Calculated properties

crystal, functional, remark, standard deviation over sites of the effective correlation energy U [eV]
N on O's site in amorphous In-Ga-Zn oxide (In:Ga:Zn = 5:1:6), r²SCAN, "a learned potential made the glass; not checked against measurements, and a related check on crystals missed; a single hole may be bound too weakly", 0.50
N on O's site in amorphous In-Ga-Zn oxide (In:Ga:Zn = 1:1:2), r²SCAN, "a learned potential made the glass; not checked against measurements, and a related check on crystals missed; a single hole may be bound too weakly", 0.39
interstitial O in amorphous In-Zn oxide (In:Zn = 1:3), HSE06 (relaxed in HSE06), "a learned potential made the glass; not checked against measurements, and a related check on crystals missed", 0.48
N occupying the oxygen site in amorphous 1:4:1 In-Ga-Zn oxide, HSE, "a learned potential made the glass; not checked against measurements, and a related check on crystals missed; a single hole may be bound too weakly", 0.61